Calculated properties

amorphous Ta3N5, one triplet O2 molecule, at one cell's lowest site, centred 1.89 Å from the nearest atom of the undisturbed glass, closest contact O to N 2.27 Å
functional: PBE0-D3(BJ) on r2SCAN+rVV10 geometries
remark: not checked against measurements; a learned potential made the glass; bonds of the glass change; the search can miss sites where the gas takes an electron or reacts; for the intact gas, which may also react with the glass; the gas is partly an ion, which semilocal DFT favours; some of the gas's spin passes to the glass
solution energy E_sol (gas-phase reference, negative = bound): 1.29 eV

baddeleyite (zirconium(IV) oxide), Y atom occupying a Zr lattice site next to an Y atom occupying a Zr lattice site, charge -1, spin 1/2, about C1 symmetry, nucleus: Y with 7 O at 2.18 to 2.32 Å, part of the defect, 2.27 Å from the atom with the most spin
functional: DD-PBE0 on HSE06 geometries
remark: this charge is never the stable one; the isotropic part lacks core polarization
⁸⁹Y Fermi contact coupling a_iso: 4.60 MHz
⁸⁹Y uniaxial hyperfine constant (A∥ − a_iso)/2: -0.19 MHz

beta-trisilicon tetranitride (P6₃/m), Ge atom occupying a Si lattice site next to a P atom occupying a Si lattice site, M_tot = 1 μ_B at q = 0, M_tot = 0 μ_B at q = -1, metastable state at q = -1
functional: HSE06 + one-dimensional multiphonon theory
remark: one charge is never the lowest (negative U); near or past the s-wave limit, so it only shows fast capture; such values missed their lab check badly, and real capture can be far faster
σn(T = 300 K) for direct multiphonon capture of an electron at a defect of charge 0: 1.2e-13 cm²
σn(T = 150 K) for direct multiphonon capture of an electron at a defect of charge 0: 1.6e-13 cm²
σn(T = 450 K) for direct multiphonon capture of an electron at a defect of charge 0: 9.5e-14 cm²
electron trapping coefficient at 300 K via direct multiphonon emission, trap charge state 0 prior to capture: 1.6e-06 cm³/s
Eσ for electron capture near 300 K, initial charge state q = 0: -0.01 eV

AlH(CH₃)₂* dissociation to Al(CH₃)₂* and H* on the Al/Rh-terminated RhAl(110) surface at a preadsorbed CH₃ coverage of 7.9 nm⁻², simulation cell of 1.01 nm² in the surface plane
functional: harmonic transition-state theory on optB88-vdW//rev-vdW-DF2
remark: the same calculation in rev-vdW-DF2 missed its lab check on clean surfaces' barriers; the surface itself rearranges; the layer rearranges into a higher form than its reference, and a lower one may exist; any barrier to entering the layer is left out
log10(sr) at 300 °C, with sr the reactive sticking coefficient without blocking by the layer: -3.9

Ti2AlN (P63/mmc), interstitial Re
functional: r2SCAN
μ(Re): 0 Bohr magnetons
Ω_rel: 13.1 Å³
shortest rhenium-aluminum distance: 2.33 Å
shortest rhenium-titanium distance: 2.59 Å

AlH(CH₃)₂* → Al(CH₃)₂* + H* on Cl-precovered Al/Ir-terminated IrAl(110) (7.8 Cl/nm²), simulation cell of 1.02 nm² in the surface plane
functional: optB88-vdW//rev-vdW-DF2
remark: the same calculation in rev-vdW-DF2 missed its lab check on clean surfaces' barriers; an adsorbed state may be short-lived; it may split as it lands; the saddle has no imaginary mode on a rigid slab; the layer rearranges into a higher form than its reference, and a lower one may exist; the saddle is mainly another motion than the bond's breaking
ETS − EIS, with the adsorbed reactant as initial state: 0.14 eV

ZrO₂ (monoclinic, P21/c) with an S anion-site fraction of 1.56%, fully relaxed Zr₃₂O₆₃S supercell
functional: PBEsol
orientationally averaged static dielectric constant, clamped cell: 21.6
minimum principal static dielectric constant (clamped, constant strain): 17.5
middle principal static relative permittivity at fixed strain: 22.4
greatest principal value of the static relative permittivity tensor at zero strain change: 24.8

amorphous mixed oxide of indium, gallium and zinc in the atomic proportions 1:3:6, O atom (bonded to 2 Ga and 1 Zn; 2.82 Å from the defect) at interstitial H (charge -1; as a hydroxyl; nearest metals Zn at 2.3 Å, Zn at 2.5 Å, Ga at 2.6 Å, Ga at 2.6 Å and Zn at 2.7 Å)
functional: r2SCAN
remark: not checked against measurements; a learned potential made the glass; it may ionize in a larger cell; metals trap two of the electrons, and in HSE06 such forms are almost never as stable as charge +1; without the cell's charged background, about 0.2 eV higher per unit of positive charge; with the core hole its sign may differ
O 1s XPS binding energy shift (initial-state approximation) referenced to the mean of all O sites in the defect-free film: -0.01 eV
initial-state O 1s core-level shift (CLS) from the same atom's binding energy in the pristine structure: -0.24 eV

4H-SiC (P63mc) with Zn on 6.25% of the Si sites (3.0×10²¹ cm⁻³), periodic array of neutral dopants, site beside 4 C (hexagonal), at the undoped r2SCAN lattice, site symmetry 3m, no spin-orbit coupling
functional: TASK on r2SCAN geometries
remark: not checked against measurements; another form is close in energy, and other methods may prefer it; its carriers are neither clearly free nor bound; the valence band edge is ill-defined
calculated ⟨EIB⟩ − EV of the lowest minority-spin gap impurity band: 0.08 eV
calculated lower edge of the lowest minority-spin in-gap impurity band relative to the VBM: -0.19 eV
calculated upper band edge of the lowest minority-channel dopant band within the bandgap, referenced to the VBM: 0.90 eV
filling of the lowest minority-spin dopant-induced band in the energy gap: 78 %
localisation on the Zn atom of the lowest minority-spin in-gap impurity band: 18 %
weight of the lowest minority-spin in-gap impurity band on the atoms neighboring Zn: 43 %

amorphous Ga2O3, reaction Ga-O + H2S → Ga-SH + H-O of one molecule with one Ga-O bond, mean over 2 typical bonds
functional: PBE0-D3(BJ) on r2SCAN+rVV10 geometries
remark: barely checked against measurements; a learned potential made the glass; probably about 0.2 eV too low, to judge by coupled cluster on molecules; the search is unsure in glasses with a metal; many such bonds gave no path; the molecule may have easier ways to react; at some sites the attacked bond doesn't fully break
E(TS) − E(free molecule) − E(empty glass): 2.29 eV

post-reaction complex of the ligand exchange PtH₃F₃ + AlH₃ → PtH₄F₂ + AlH₂F in the gas phase, triplet multiplicity
functional: ωB97X-D3(BJ)
Al–F separation for the bond created by the reaction: 1.66 Å
bond order (Mayer) of the Al–F bond formed on going from reactants to products: 1.08

free-standing (101) slab of tetragonal (P42/nmc) Hf₀.₅Zr₀.₅O₂ with 6 cation layers, indexed with a 3.6 × 3.6 × 5.2 Å unit cell, Hf and Zr alternating plane by plane, unpassivated faces, 1 Mg at Hf sites plus 1 vacant O site per 45 Å² cell, dopants in the next-to-outermost cation layer
functional: r2SCAN on r2SCAN+rVV10 geometries
remark: the same calculation in r2SCAN+rVV10 missed its lab check; the doped film is only metastable; includes the doped film's leaving its phase with the dopants in the middle
segregation energy relative to the film midplane, with E_seg < 0 meaning segregation is favourable: -0.071 eV per Mg

reaction Ir(EtCp)(chd)* + O* → Ir(cyclo[CH2CHCHCHCHCH])(EtCp)* + OH* on Ir(111) precovered with 5.0 O per nm², 1.61 nm² cell, chd: 1,3-cyclohexadiene
functional: r2SCAN+rVV10//rev-vdW-DF2
remark: the same calculation in rev-vdW-DF2 missed its lab check on clean surfaces' barriers; the clean surface's cell may differ in width
transition-state destabilization relative to the clean surface, both energies referenced to the gas (positive = less stable): 0.12 eV

wurtzite InN (P63mc), Y on In's site, neutral, 1e20 defects/cm³
functional: r2SCAN + T-matrix and Boltzmann transport
remark: this method missed its lab check
κ_lat perpendicular to c at 300 K: 86.2 W/(m·K)
κph(300 K) along c: 88.7 W/(m·K)

c(4×4)β reconstruction of clean AlAs(001), reaction HCl(g) → Cl* + H* (dissociative adsorption) at the two atoms of one dimer (bare As and bare As), block-centre dimer, cell 1.28 nm²
functional: transition-state theory on r2SCAN+rVV10
remark: this method missed its lab check on barriers
log10 of the pseudo-first-order rate constant (s⁻¹) for reaction of a free site with the gas at 1 Torr and 400 °C: -2.0
log10 of the pseudo-first-order rate constant (s⁻¹) for reaction of a free site with the gas at 1 Torr and 550 °C: -1.0
log10 of the pseudo-first-order rate constant (s⁻¹) for reaction of a free site with the gas at 1 Torr and 700 °C: -0.3
decadic logarithm of the unimolecular rate constant (s⁻¹) for reaction of the adsorbed complex at 400 °C: 5.4

nickel disilicide (Fm3̄m), interstitial Na diffusion
functional: r2SCAN
QB(Na, TS) from Bader charge analysis: 0.74 e
Na magnetic moment at the saddle point: 0 Bohr magnetons
defect relaxation volume in the saddle-point configuration: 21.2 Å³
closest Na-Ni contact in the saddle-point configuration: 2.36 Å
closest Na-Si contact in the saddle-point configuration: 2.42 Å

Ni2Al3 (P-3m1), randomly placed interstitial O atoms, 3.0 per 100 lattice sites, begun near sites of Ni, with those atoms pushed between the sites instead
functional: PBEsol
remark: not fully relaxed
energy shift per interstitial if initialised instead on the learned-potential site: 0.80 eV
change in energy per interstitial if begun instead on the site that a DFT search chose: 0.70 eV

4H-carborundum, vanadium atom occupying a Si lattice site next to a C-site vacancy, 4H polytype, charge +1, spin 1, on the hexagonal site of C and the hexagonal site of Si, about C3v symmetry, nucleus: Si with 3 C at 1.86 Å, 2.95 Å from the atom with the most spin, mean of 3 alike
functional: HSE06
atomic spin population (Voronoi partitioning): 0.035 electrons
p-orbital spin population in the atom's PAW sphere: 0.007 electrons
d-orbital spin population in the atom's PAW sphere: 0.004 electrons

alpha-quartz silicon(IV) oxide (P3₂21), N atom occupying an O lattice site next to a S atom occupying an O lattice site, charge 0, spin 1/2, about C1 symmetry, nucleus: O with 2 Si at 1.61 to 1.62 Å, 2.62 Å from the atom with the most spin
functional: r2SCAN on HSE06 geometries
¹⁷O NQCC: -4.77 MHz
atomic spin population (Voronoi partitioning): 0.041 electrons

Y/Mo co-substituted Pca2₁ ZrO₂ (Y on 6.25% of cation sites, Mo on 3.12% of cation sites), zero stress, single Zr₂₉Y₂MoO₆₄ SQS, homogeneous polarization switching via the tetragonal phase
functional: PBEsol
remark: the same calculation in r2SCAN+rVV10 missed its lab check; real films switch at far lower fields
intrinsic coercive field from max. dE/dP along the path, forward switching: 8.4 MV/cm
intrinsic Ec from the steepest slope of the path (backward): 8.3 MV/cm

magnesium monoxide (Fm3̄m), F atom occupying an O lattice site next to a Mg-site vacancy, q = +2, S = 3/2, approximately C_2v symmetry
functional: PBEsol on HSE06 geometries
remark: HSE06, which gave the structure, may spread the hole too far
total spin population on the F atoms: 0.00 electrons
total spin population on the Mg atoms: -0.04 electrons
total spin population on the O atoms: 3.04 electrons

the reaction Ru(Me-amd)2(CO)2* → Ru(Me-amd)(CO)2* + Me-amd* on Al/Ru-terminated RuAl(110), Me-amd: N,N'-dimethylacetamidinate
functional: optB88-vdW//rev-vdW-DF2
remark: this method puts whole depositions too far uphill
ΔrE for separately adsorbed species: -0.67 eV

vacuum-separated ZrO₂ (001) slab containing 6 cation planes and constructed from the antipolar orthorhombic structure (space group Pbca), (hkl) on the 10.1 × 5.3 × 5.1 Å cell, no adsorbates, 1 Si replacing Zr per 53 Å² in-plane cell, dopants in the outermost cation plane
functional: LDA on r2SCAN+rVV10 geometries
remark: not checked against measurements
energy of solution of silicon from α-cristobalite, releasing monoclinic ZrO₂: -0.400 eV per Si
doping-induced shift of the dopant-side vacuum level relative to the far-side vacuum level: 0.27 eV

(111) face of TiN with a full O adlayer, one-third H-capped, occupying the positions of the missing next N layer, surface Ti atom (bonded to 3 O and 3 N, and to C of the adsorbate; 0.9 Å below the adsorbate-free surface's top heavy atom) beside intact adsorbed CF2, adsorption density 1.08 nm⁻²
functional: PBEsol ΔSCF on r2SCAN+rVV10 geometries
remark: its lab check passed, but had no case like this; an idealized termination; its calibration, in a metal, may not carry over; at best metastable, as a reacted form is lower
BE(Ti 2p3/2) relative to the Fermi edge with single-line experimental calibration: 454.96 eV